formula; space group; system; method; remark; result
Ti3TaMo8(001) slab; Immm, no. 71; d_slab = 4.8 Å; SG4; -; surface energy 3.94 J/m2
Sr2Mg5In3; P-4m2, no. 115; neutral native Sr interstitial (Sr_i), 30-atom supercell; optB88-vdW; -; density of states within about 0.4 eV of the Fermi level 0.415 states/eV per atom
Zr6CI12; R-3, no. 148; Br at the I position (Br_I) (3-fold site), site fraction 1/24; revPBE0; doubtful; "computed widest gap near the Fermi level 1.410 eV; computed gap between filled and empty levels 1.410 eV"
Sc2Rh5P2; P4/mmm, no. 123; neutral P antisite on the Rh site (P_Rh) (14-fold site), 36-atom supercell; DFT (LDA); -; density of states within about 0.4 eV of the Fermi level 0.435 states/eV per atom
Be17Zr2; R-3m, no. 166; neutral Zr vacancy defect (Vac_Zr), 38-atom supercell; DFT-PBEsol; -; density of states within about 0.4 eV of the Fermi level 0.181 states/eV per atom
Rb2ZrCl2I4; C2/m, no. 12; -; DFT-r2SCAN; -; "lattice constant a 13.07 Å; lattice constant b 8.209 Å; lattice constant c 6.590 Å; density 4.000 g/cm³; mean distance to the nearest neighbour 2.869 Å; β of the conventional cell 99.10 °"
La3NbO7; C222_1, no. 20; -; LAK; doubtful: it includes the strain energy of another functional's geometry; formation energy -3.64 eV/atom
Na2AgAsS4; I-4, no. 82; neutral S antisite on the Ag site (S_Ag), 32-atom supercell; DFT-r2SCAN; -; "mean outward shift of the defect site's first shell of neighbours 0.054 Å; largest shift of a host atom 1.111 Å"
ordered LaZn2Ga0.5Al1.5; C222, no. 21; Y at the La position (Y_La), site fraction 1/6; r2SCAN+SOC; -; density of states within about 0.4 eV of the Fermi level 0.280 states/eV per atom
YZn2Ga; -; slab cut parallel to the (10-10) plane, film thickness ~7 Å, plane indexed on the ordered lattice, Gd replacing the outermost Y atoms; PBEsol+U+SOC; -; "density of states within about 0.2 eV of the Fermi level 0.509 states/eV per atom; largest spin moment on one atom 6.968 μB; largest orbital moment on one atom, in size 0.006 μB"
RhPdZnGa; P4mm, no. 99; -; DFT-HSE06; doubtful: it includes the strain energy of another functional's geometry; formation energy -0.80 eV/atom
A15 Mo3Sn; Pm-3n, no. 223; La at the Mo position (La_Mo), x_La = 8.33%; SOGGA11; -; density of states within about 0.4 eV of the Fermi level 0.621 states/eV per atom
Sc3Co2Pd(110) slab; P4/mmm, no. 123; d_slab = 4.4 Å; DFT-PBEsol; -; surface energy 1.52 J/m2
CsAgPbF6; P312, no. 149; -; SevenNet-0 (machine-learned potential); -; formation energy -1.98 eV/atom
Ag8As; I4/mmm; Pt substituting for Ag (next to 11 Ag and 1 As), 1 in 24; TM; -; density of states within about 0.4 eV of the Fermi level 0.307 states/eV per atom
CrFe3Co8; Cm; -; MACE-MPA-0 (machine-learned potential); -; "shear modulus (Hill average) 66.27 GPa; Young's modulus (Hill average) 174.8 GPa; highest zone-centre vibration of the computed cell 232.9 cm⁻¹; Poisson's ratio (Hill average) 0.319; longitudinal speed of sound in a polycrystal 5.393 km/s; transverse speed of sound in a polycrystal 2.779 km/s"
MgTa2S4; Pnnm; -; SOGGA; -; formation energy -1.29 eV/atom
copper(II) tantalate (CuTa2O6); Imm2, no. 44; -; N12; -; magnetic moment 0.11 μB/atom
GaAl2As3(100) slab; Pmn2_1, no. 31; d_slab = 4.0 Å; DFT-r2SCAN; -; computed smallest direct gap 2.378 eV
Mg2Rh6C; Fm-3m; Ge substituting for C, 1 in 4; DFT-PBEsol; -; density of states within about 0.4 eV of the Fermi level 0.853 states/eV per atom
YNiGe2(001) slab; Cmcm, no. 63; d_slab = 4.1 Å; DFT-r2SCAN; -; density of states within about 0.2 eV of the Fermi level 0.803 states/eV per atom
Hf5N2; P-1; -; DFT-r2SCAN; -; density of states within about 0.4 eV of the Fermi level 0.522 states/eV per atom
La3Ru2Cu4; C2/m, no. 12; -; optB88-vdW; -; volume 21.4 Å³/atom
NiCuAl2; Fm-3m, no. 225; -; PET-OMat-S (machine-learned potential); -; formation energy -0.44 eV/atom
Zr4GaC3; P6_3/mmc, no. 194; neutral Zr vacancy defect (Vac_Zr) (3-fold site), 48-atom supercell; DFT-HSE06; -; density of states within about 0.4 eV of the Fermi level 0.199 states/eV per atom
Ti7Al; Fm-3m, no. 225; Si at the Al position (Si_Al), site fraction 1/4; DFT-HSE06; doubtful: it includes the strain energy of another functional's geometry; substitution energy -0.61 eV
Hf2PtNiGe2; Cm; -; HSEsol; -; computed band gap 1.04 eV
ordered HfS0.75Se0.75Te0.5; P1, no. 1; neutral Te antisite on the Se site (Te_Se) (site 2 of 3), 24-atom cell, μ_i = μ_i(pure element); r2SCAN+D3(BJ); -; formation energy 0.96 eV
ordered InAs0.8Sb0.2; Cm, no. 8; neutral native In interstitial (In_i), 30-atom cell, μ_i = μ_i(pure element); vdW-DF-C09; doubtful: it includes the strain energy of another functional's geometry; formation energy 2.17 eV
Ti3InO; Cmcm, no. 63; neutral O vacancy defect (Vac_O), 30-atom cell, μ_i = μ_i(pure element); SevenNet-0 (machine-learned potential); -; formation energy 5.85 eV
ordered CaAl0.5Ga1.5B2O7; R3, no. 146; -; DFT-HSE06; -; computed band gap 5.93 eV
Mg2RhGa; P6_3/mmc, no. 194; Si at the Ga position (Si_Ga), site fraction 1/8; HSE12; -; density of states within about 0.4 eV of the Fermi level 0.401 states/eV per atom